## acid dissociation [Cu(C<sub>3</sub>H<sub>2</sub>O<sub>4</sub>)(H<sub>2</sub>O)<sub>3</sub>] ⇌ [Cu(C<sub>3</sub>H<sub>2</sub>O<sub>4</sub>)(OH)(H<sub>2</sub>O)<sub>2</sub>]⁻ + H⁺ in water, ligand, in any protonation state: malonate
ωB97M-V/SMD//B3LYP-D4 with 12 explicit outer waters results
remark: this method missed its lab check; the method's mean absolute error on like measurements is 1.6 log units
acid ionization constant (pK_a) at 25 °C: 9.6
standard-state reaction Gibbs free energy (25 °C): 54.6 kJ mol⁻¹

## H⁺ release from aqueous [InCl<sub>2</sub>(H<sub>2</sub>O)<sub>4</sub>]⁺ to form dissolved [InCl<sub>2</sub>(OH)(H<sub>2</sub>O)<sub>3</sub>]
ωB97M-V/SMD//B3LYP-D4 with 12 explicit outer waters plus a DLPNO-CCSD(T) correction found without them results
remark: the same calculation in ωB97M-V/SMD missed its lab check; the method's mean absolute error on like measurements is 1.9 log units
acid ionization constant (pK_a) at 25 °C: 7.7

## the aqueous equilibrium [Bi(C3H4N2)(H2O)7]³⁺ ⇌ [Bi(C3H4N2)(OH)(H2O)4]²⁺ + 2 H2O + H⁺, ligand, in any protonation state: pyrazole
ωB97M-V/SMD//B3LYP-D4 with 12 explicit outer waters results
remark: this method missed its lab check; the method's mean absolute error on like measurements is 1.6 log units
acid ionization constant (pK_a) at 25 °C: 3.2
standard-state reaction Gibbs free energy (25 °C): 18.4 kJ mol⁻¹

## acid dissociation [Cu(NH<sub>2</sub>OH)(H<sub>2</sub>O)<sub>5</sub>]²⁺ ⇌ [Cu(NH<sub>2</sub>OH)(OH)(H<sub>2</sub>O)<sub>3</sub>]⁺ + H<sub>2</sub>O + H⁺ in water, ligand, in any protonation state: hydroxylamine
r2SCAN-D4/SMD//B3LYP-D4 with no outer waters and a literature proton hydration energy results
remark: the same calculation in ωB97M-V/SMD missed its lab check; the method's mean absolute error on like measurements is 4.0 log units
acid ionization constant (pK_a) at 25 °C: 2.5

## [PbF(H2O)3]⁺(aq) = [PbF(OH)(H2O)2](aq) + H⁺(aq)
ωB97M-V/SMD//B3LYP-D4 with 12 explicit outer waters plus a DLPNO-CCSD(T) correction found without them results
remark: the same calculation in ωB97M-V/SMD missed its lab check; the method's mean absolute error on like measurements is 1.9 log units
acid ionization constant (pK_a) at 25 °C: 5.7

## the aqueous equilibrium [Cd(C6H5N3)(H2O)5]²⁺ ⇌ [Cd(C6H4N3)(H2O)5]⁺ + H⁺, ligand, in any protonation state: benzotriazole
r2SCAN-D4/SMD//B3LYP-D4 with no outer waters and a literature proton hydration energy results
remark: the same calculation in ωB97M-V/SMD missed its lab check; the method's mean absolute error on like measurements is 4.0 log units
acid ionization constant (pK_a) at 25 °C: 4.9

## acid dissociation equilibrium [In(C<sub>2</sub>H<sub>7</sub>NO)(H<sub>2</sub>O)<sub>4</sub>]³⁺ ⇌ [In(C<sub>2</sub>H<sub>7</sub>NO)(OH)(H<sub>2</sub>O)<sub>3</sub>]²⁺ + H⁺ in water, ligand, in any protonation state: ethanolamine
PBE0-D3(BJ)/SMD//B3LYP-D4 with 12 explicit outer waters results
remark: the same calculation in ωB97M-V/SMD missed its lab check; the method's mean absolute error on like measurements is 2.2 log units; a structure keeps a stray imaginary mode; a species may have a lower form
acid ionization constant (pK_a) at 25 °C: 1.8

## acid dissociation [Ti(C<sub>6</sub>H<sub>5</sub>O<sub>7</sub>)(OH)(H<sub>2</sub>O)<sub>2</sub>] ⇌ [Ti(C<sub>6</sub>H<sub>5</sub>O<sub>7</sub>)(OH)<sub>2</sub>(H<sub>2</sub>O)]⁻ + H⁺ in water, ligand, in any protonation state: citrate
r2SCAN-D4/SMD//B3LYP-D4 with 12 explicit outer waters results
remark: the same calculation in ωB97M-V/SMD missed its lab check; the method's mean absolute error on like measurements is 2.6 log units
acid ionization constant (pK_a) at 25 °C: 3.3

## acid dissociation [Ta(C<sub>6</sub>H<sub>6</sub>O<sub>7</sub>)(OH)<sub>3</sub>(H<sub>2</sub>O)] ⇌ [Ta(C<sub>6</sub>H<sub>5</sub>O<sub>7</sub>)(OH)<sub>3</sub>]⁻ + H<sub>2</sub>O + H⁺ in aqueous solution, ligand, in any protonation state: citrate
PBE0-D3(BJ)/SMD//B3LYP-D4 with no outer waters and a literature proton hydration energy results
remark: the same calculation in ωB97M-V/SMD missed its lab check; the method's mean absolute error on like measurements is 4.1 log units
acid ionization constant (pK_a) at 25 °C: -1.1

## aqueous deprotonation step [Pt(OH)<sub>5</sub>(H<sub>2</sub>O)]⁻ → [Pt(OH)<sub>6</sub>]²⁻ + H⁺
LC-ωPBE-D3(BJ)/SMD//B3LYP-D4 with no outer waters and a literature proton hydration energy results
remark: the same calculation in ωB97M-V/SMD missed its lab check; the method's mean absolute error on like measurements is 4.1 log units
acid ionization constant (pK_a) at 25 °C: 10.1

## the aqueous equilibrium [NbO(O2)(OH)2(H2O)2]⁻ ⇌ [NbO(O2)(OH)3(H2O)]²⁻ + H⁺, ligand, in any protonation state: peroxide
r2SCAN-D4/SMD//B3LYP-D4 with 12 explicit outer waters results
remark: the same calculation in ωB97M-V/SMD missed its lab check; the method's mean absolute error on like measurements is 2.6 log units
acid ionization constant (pK_a) at 25 °C: 7.5

## acid dissociation equilibrium [Ru(C<sub>2</sub>H<sub>8</sub>N<sub>2</sub>)(H<sub>2</sub>O)<sub>4</sub>]³⁺ ⇌ [Ru(C<sub>2</sub>H<sub>8</sub>N<sub>2</sub>)(OH)(H<sub>2</sub>O)<sub>3</sub>]²⁺ + H⁺ in water, ligand, in any protonation state: ethylenediamine
LC-ωPBE-D3(BJ)/SMD//B3LYP-D4 with no outer waters and a literature proton hydration energy results
remark: the same calculation in ωB97M-V/SMD missed its lab check; the method's mean absolute error on like measurements is 4.1 log units
acid ionization constant (pK_a) at 25 °C: -1.6

## acid dissociation [Ga(C<sub>6</sub>H<sub>5</sub>O<sub>7</sub>)(H<sub>2</sub>O)<sub>3</sub>] ⇌ [Ga(C<sub>6</sub>H<sub>5</sub>O<sub>7</sub>)(OH)(H<sub>2</sub>O)<sub>2</sub>]⁻ + H⁺ in water, ligand, in any protonation state: citrate
ωB97M-V/C-PCM//B3LYP-D4 with no outer waters and a literature proton hydration energy results
remark: the same calculation in ωB97M-V/SMD missed its lab check
acid ionization constant (pK_a) at 25 °C: -1.2

## the aqueous equilibrium [Zn(C6H5O2)(H2O)4]⁺ ⇌ [Zn(C6H4O2)(H2O)4] + H⁺, ligand, in any protonation state: catecholate
ωB97M-V/SMD//B3LYP-D4 with no outer waters and a literature proton hydration energy results
remark: this method missed its lab check; the method's mean absolute error on like measurements is 4.1 log units
acid ionization constant (pK_a) at 25 °C: 6.1
standard-state reaction Gibbs free energy (25 °C): 35.1 kJ mol⁻¹

## reaction [In(H<sub>3</sub>SiO<sub>4</sub>)(H<sub>2</sub>O)<sub>5</sub>]²⁺ ⇌ [In(H<sub>3</sub>SiO<sub>4</sub>)(OH)(H<sub>2</sub>O)<sub>4</sub>]⁺ + H⁺ in aqueous solution, ligand, in any protonation state: silicate
DLPNO-CCSD(T)/CBS//B3LYP-D4 plus ωB97M-V/SMD solvation with no outer waters and a literature proton hydration energy results
remark: the same calculation in ωB97M-V/SMD missed its lab check; the method's mean absolute error on like measurements is 4.4 log units
acid ionization constant (pK_a) at 25 °C: 1.6

## solution-phase equilibrium [Ga(C<sub>4</sub>H<sub>4</sub>O<sub>6</sub>)(H<sub>2</sub>O)<sub>4</sub>]⁺ ⇄ [Ga(C<sub>4</sub>H<sub>3</sub>O<sub>6</sub>)(H<sub>2</sub>O)<sub>3</sub>] + H⁺ + H<sub>2</sub>O (solvent: water), ligand, in any protonation state: L-tartrate
ωB97M-V/SMD//B3LYP-D4 with no outer waters and a literature proton hydration energy results
remark: this method missed its lab check; the method's mean absolute error on like measurements is 4.1 log units
acid ionization constant (pK_a) at 25 °C: -1.8
standard-state reaction Gibbs free energy (25 °C): -10.1 kJ mol⁻¹

## H⁺ release from aqueous [Fe(C<sub>6</sub>H<sub>4</sub>O<sub>2</sub>)(H<sub>2</sub>O)<sub>4</sub>]⁺ to form dissolved [Fe(C<sub>6</sub>H<sub>4</sub>O<sub>2</sub>)(OH)(H<sub>2</sub>O)<sub>3</sub>], ligand, in any protonation state: catecholate
PBE0-D3(BJ)/SMD//B3LYP-D4 with 12 explicit outer waters results
remark: the same calculation in ωB97M-V/SMD missed its lab check; the method's mean absolute error on like measurements is 2.2 log units; a ligand is largely a radical, so the oxidation state is only formal
acid ionization constant (pK_a) at 25 °C: 6.5

## aqueous equilibrium [Bi(C2H3N3)(H2O)7]³⁺ ⇌ [Bi(C2H3N3)(OH)(H2O)4]²⁺ + 2 H2O + H⁺, ligand, in any protonation state: 1,2,4-triazole
ωB97M-V/C-PCM//B3LYP-D4 with no outer waters and a literature proton hydration energy results
remark: the same calculation in ωB97M-V/SMD missed its lab check
acid ionization constant (pK_a) at 25 °C: -6.3

## H⁺ release from aqueous [Mo(OH)<sub>2</sub>(H<sub>2</sub>O)<sub>4</sub>]⁺ to form dissolved [Mo(OH)<sub>3</sub>(H<sub>2</sub>O)<sub>3</sub>]
r2SCAN-D4/SMD//B3LYP-D4 with 12 explicit outer waters results
remark: the same calculation in ωB97M-V/SMD missed its lab check; the method's mean absolute error on like measurements is 2.6 log units
acid ionization constant (pK_a) at 25 °C: 7.4

## reaction [Ta(OH)<sub>3</sub>(H<sub>2</sub>O)<sub>3</sub>]²⁺ ⇌ [Ta(OH)<sub>4</sub>(H<sub>2</sub>O)<sub>2</sub>]⁺ + H⁺ in aqueous solution
ωB97M-V/SMD//B3LYP-D4 with 12 explicit outer waters results
remark: this method missed its lab check; the method's mean absolute error on like measurements is 1.6 log units
acid ionization constant (pK_a) at 25 °C: 0.1
standard-state reaction Gibbs free energy (25 °C): 0.6 kJ mol⁻¹

## the aqueous equilibrium [Co(C2H7NO)(H2O)4]²⁺ ⇌ [Co(C2H7NO)(OH)(H2O)3]⁺ + H⁺, ligand, in any protonation state: ethanolamine
ωB97M-V/SMD//B3LYP-D4 with 12 explicit outer waters results
remark: this method missed its lab check; the method's mean absolute error on like measurements is 1.6 log units
acid ionization constant (pK_a) at 25 °C: 7.6
standard-state reaction Gibbs free energy (25 °C): 43.4 kJ mol⁻¹

## H⁺ release from aqueous [Ga(C<sub>6</sub>H<sub>4</sub>O<sub>2</sub>)(H<sub>2</sub>O)<sub>4</sub>]⁺ to form dissolved [Ga(C<sub>6</sub>H<sub>4</sub>O<sub>2</sub>)(OH)(H<sub>2</sub>O)<sub>3</sub>], ligand, in any protonation state: catecholate
PBE0-D3(BJ)/SMD//B3LYP-D4 with 12 explicit outer waters results
remark: the same calculation in ωB97M-V/SMD missed its lab check; the method's mean absolute error on like measurements is 2.2 log units
acid ionization constant (pK_a) at 25 °C: 4.1

## acid dissociation [ZrF(OH)<sub>3</sub>(H<sub>2</sub>O)<sub>2</sub>] ⇌ [ZrF(OH)<sub>4</sub>(H<sub>2</sub>O)]⁻ + H⁺ in water
ωB97M-V/C-PCM//B3LYP-D4 with no outer waters and a literature proton hydration energy results
remark: the same calculation in ωB97M-V/SMD missed its lab check
acid ionization constant (pK_a) at 25 °C: 7.8

## reaction [Fe(CH<sub>3</sub>N<sub>5</sub>)(OH)(H<sub>2</sub>O)<sub>4</sub>]²⁺ ⇌ [Fe(CH<sub>3</sub>N<sub>5</sub>)(OH)<sub>2</sub>(H<sub>2</sub>O)<sub>3</sub>]⁺ + H⁺ in aqueous solution, ligand, in any protonation state: 5-aminotetrazolate
r2SCAN-D4/SMD//B3LYP-D4 with 12 explicit outer waters results
remark: the same calculation in ωB97M-V/SMD missed its lab check; the method's mean absolute error on like measurements is 2.6 log units
acid ionization constant (pK_a) at 25 °C: 2.1

## solution-phase equilibrium [CoCl(H<sub>2</sub>O)<sub>5</sub>]⁺ ⇄ [CoCl(OH)(H<sub>2</sub>O)<sub>3</sub>] + H⁺ + H<sub>2</sub>O (solvent: water)
PBE0-D3(BJ)/SMD//B3LYP-D4 with no outer waters and a literature proton hydration energy results
remark: the same calculation in ωB97M-V/SMD missed its lab check; the method's mean absolute error on like measurements is 4.1 log units
acid ionization constant (pK_a) at 25 °C: 10.2

## acid dissociation [CrO<sub>2</sub>(OH)<sub>2</sub>] ⇌ [CrO<sub>3</sub>(OH)]⁻ + H⁺ in water
PBE0-D3(BJ)/SMD//B3LYP-D4 with no outer waters and a literature proton hydration energy results
remark: the same calculation in ωB97M-V/SMD missed its lab check; the method's mean absolute error on like measurements is 4.1 log units
acid ionization constant (pK_a) at 25 °C: -2.7

## aqueous conversion of SiF<sub>2</sub>(OH)<sub>2</sub> and H<sub>2</sub>O into the SiF<sub>2</sub>(OH)<sub>3</sub>⁻ anion and H⁺
ωB97M-V/C-PCM//B3LYP-D4 with no outer waters and a literature proton hydration energy results
remark: the same calculation in ωB97M-V/SMD missed its lab check
acid ionization constant (pK_a) at 25 °C: 3.1

## the aqueous equilibrium [CoCl(H2O)5]²⁺ ⇌ [CoCl(OH)(H2O)4]⁺ + H⁺
ωB97M-V/SMD//B3LYP-D4 with 12 explicit outer waters plus a DLPNO-CCSD(T) correction found without them results
remark: the same calculation in ωB97M-V/SMD missed its lab check; the method's mean absolute error on like measurements is 1.9 log units; a large T1 diagnostic; a species may have a lower form
acid ionization constant (pK_a) at 25 °C: 4.0

## acid dissociation [NbO(H<sub>3</sub>SiO<sub>4</sub>)(OH)<sub>2</sub>(H<sub>2</sub>O)<sub>2</sub>] ⇌ [NbO(H<sub>3</sub>SiO<sub>4</sub>)(OH)<sub>3</sub>(H<sub>2</sub>O)]⁻ + H⁺ in water, ligand, in any protonation state: silicate
ωB97M-V/SMD//B3LYP-D4 with 12 explicit outer waters results
remark: this method missed its lab check; the method's mean absolute error on like measurements is 1.6 log units
acid ionization constant (pK_a) at 25 °C: 6.7
standard-state reaction Gibbs free energy (25 °C): 38.4 kJ mol⁻¹

## aqueous deprotonation step [VO<sub>2</sub>(OH)<sub>2</sub>]⁻ → [VO<sub>3</sub>(OH)]²⁻ + H⁺
r2SCAN-D4/SMD//B3LYP-D4 with 12 explicit outer waters results
remark: the same calculation in ωB97M-V/SMD missed its lab check; the method's mean absolute error on like measurements is 2.6 log units
acid ionization constant (pK_a) at 25 °C: 5.8

## reaction [FeCl(H<sub>2</sub>O)<sub>5</sub>]²⁺ ⇌ [FeCl(OH)(H<sub>2</sub>O)<sub>4</sub>]⁺ + H⁺ in aqueous solution
r2SCAN-D4/SMD//B3LYP-D4 with 12 explicit outer waters results
remark: the same calculation in ωB97M-V/SMD missed its lab check; the method's mean absolute error on like measurements is 2.6 log units
acid ionization constant (pK_a) at 25 °C: 1.7

## the aqueous equilibrium [TaCl2(OH)4]⁻ ⇌ [TaOCl2(OH)3]²⁻ + H⁺
PBE0-D3(BJ)/SMD//B3LYP-D4 with 12 explicit outer waters results
remark: the same calculation in ωB97M-V/SMD missed its lab check; the method's mean absolute error on like measurements is 2.2 log units
acid ionization constant (pK_a) at 25 °C: 1.9